an extra N atom in amorphous Ta2N, mean over cells; DFT (r2SCAN) (remark: not checked against measurements; a learned potential made the glass); zero-point correction to the solution energy at the most stable site (from N2 gas) 0.03 eV
the reaction Ru(EtCp)(dmpd)* → Ru(CH3C(CH)CHC(CH2)CH3)(EtCp)* + H* on Ru(0001), dmpd: 2,4-dimethylpentadienyl; rev-vdW-DF2 (remark: this method missed its lab check); energy of the transition state relative to the gas-phase reactant -1.12 eV
the aqueous cleavage of the Si-Si bond of SiH2(OH)-SiF3 (a cluster model of silicon) by water, 3 further explicit waters, in pure water, associative path; ωB97M-V/SMD//B3LYP-D4 (remark: this method missed its lab check; in ωB97M-V/SMD it lies below a neighboring minimum, so is no barrier from that side; the vibrations don't confirm a saddle); Gibbs energy of the first transition state relative to the separated reactants (Si-O forms, 25 °C) 22.3 kJ/mol
bare Si(100), with buckled dimers (p(2×2)), surface Si atom (bonded to 3 Si, and to B of the adsorbate; 0.3 Å below the adsorbate-free surface's top heavy atom) beside intact adsorbed BH3, coverage 0.85 per nm²; r2SCAN+rVV10 (remark: partly dissociated, with a bond stretched by over 18%); shortest bond length Si-Si 2.34 Å; longest bond length Si-Si 2.36 Å; bond length Si-B (to the adsorbate) 2.03 Å
4H-SiC(11$\bar{2}$0) with all other sites capped by H, reaction N2(g) → N2* (addition to dangling bonds; one N atom bonds to each site) at two top atoms that surface each other across a trough (bare Si and bare C), 1.07 nm² supercell; rev-vdW-DF2//r2SCAN+rVV10 (remark: not checked against measurements; one of the step's bonds has already formed); adsorption energy before reaction (negative if bound) -0.55 eV
ZrO2 (space group P42/nmc), interstitial Ni; DD-RSH-CAM (remark: a lower state may be missing; less sure for a partly filled d or f shell; this method missed its lab check); transition level above valence band (+4/+2) 1.78 eV; transition level below conduction band (+4/+2) 4.89 eV; transition level above valence band (+2/+1) 5.24 eV; transition level below conduction band (+2/+1) 1.43 eV; transition level above valence band (+1/0) 6.64 eV; transition level below conduction band (+1/0) 0.03 eV
Cu3Au-type VIr$_{3}$, (001) single crystal, in-plane transport perpendicular to [100], fully diffuse surface scattering (p = 0); r2SCAN + a Boltzmann size-effect model (remark: not checked against measurements; its bulk resistivity comes from a calculation that missed its lab check); thin-film resistivity at 295 K (5 nm thick) 22.4 μΩ cm; thin-film resistivity at 295 K (10 nm thick) 16.7 μΩ cm; thin-film resistivity at 295 K (20 nm thick) 13.6 μΩ cm
zinc-blende BP (space group F-43m), interstitial Cr, neutral; PBEsol (partly with r2SCAN force constants) + T-matrix and Boltzmann transport (remark: the same calculation in r2SCAN missed its lab check; from a small supercell, whose images affect the defect strongly); lattice thermal conductivity at 300 K (1e17 defects/cm³) 493 W/(m K); lattice thermal conductivity at 300 K (1e18 defects/cm³) 476 W/(m K); lattice thermal conductivity at 300 K (1e19 defects/cm³) 375 W/(m K); lattice thermal conductivity at 300 K (1e20 defects/cm³) 182 W/(m K); lattice thermal conductivity at 300 K (1e21 defects/cm³) 64.1 W/(m K)